compound & symmetry & case & functional & remark & result \\
\hline
V2FeGa & #40 & (110) surface, 9.3-Å-thick slab & DFT-PBEsol & - & γ_surf 2.74 J/m^2 \\
distrontium copper trioxide & #71 & point defect C_O (next to 2 Cu), 16.7% C-doped & DFT-PBEsol & - & mean density of states in a window of roughly ±0.4 eV centred on EF 0.381 states/eV per atom \\
RhPt3 & I4/mmm & - & WC & - & mean density of states in a window of roughly ±0.2 eV centred on EF 1.885 states/eV per atom; mean magnitude of the group velocity on the Fermi surface 3.486 10⁵ m/s \\
MoSTe & #186 & point defect P_S, 1-in-8 replacement & DFT (LDA) & doubtful: it includes the strain energy of another functional's geometry & substitutional energy 1.47 eV \\
Pt5Ni4Cu & #123 & point defect Ga_Pt (site 1 of 3), 20% Ga-doped & AM05 & - & mean density of states in a window of roughly ±0.4 eV centred on EF 1.289 states/eV per atom; net μ_spin per cell 0.000 Bohr magnetons; max. atomic spin moment ms 0.000 Bohr magnetons \\
Cu21SiGe2 & #71 & - & PET-MAD-S 1.6 (machine-learned potential) & - & V/N 11.8 Å³ per atom \\
TiNb2Mo & #225 & point defect Sn_Nb, 1-in-32 replacement & PET-OMat-S (machine-learned potential) & - & substitutional energy -0.68 eV \\
Ca4Ag2InGa & R-3m & (11-20) surface, 5.2 Å film & DFT (LDA) & doubtful & mean density of states in a window of roughly ±0.2 eV centred on EF 0.733 states/eV per atom \\
Ti3Mo2Al2C3 & #160 & neutral point defect O_i, cell size N_atoms = 40 & DFT-r2SCAN & - & mean density of states in a window of roughly ±0.4 eV centred on EF 0.435 states/eV per atom \\
InAlPSb & #156 & neutral point defect Al_Sb, 36-atom simulation cell, with respect to the elemental phases & DFT-HSE06 & doubtful: it includes the strain energy of another functional's geometry & defect formation energy 1.36 eV \\
NaCNS & #62 & - & DFT-HSE06 & - & theoretical largest energy gap near the Fermi level 5.371 eV; theoretical HOMO-LUMO gap 5.371 eV \\
NiAl12 & #204 & neutral point defect Al_Ni, 52-site supercell, μ_Ni at the Ni-rich limit & BEEF-vdW & - & defect formation energy 1.63 eV \\
Ir4Al & #87 & - & optPBE-vdW & without LO-TO splitting & ω_max(Γ) 265 1/cm \\
SrZn2F6 & #12 & - & N12 & - & me* 0.59 m₀ \\
CsClF2 & Pnnm & - & r2SCAN+D3(BJ)-ATM & doubtful: it relaxed to a cell whose proportions differ from the given one's by over 8% & V/N 25.7 Å³ per atom \\
Fe3Co7Pd2 & #47 & - & r2SCAN+rVV10 & - & mean density of states in a window of roughly ±0.4 eV centred on EF 0.725 states/eV per atom; near-EF spin polarization -63.70 %; max. atomic spin moment ms 3.069 Bohr magnetons \\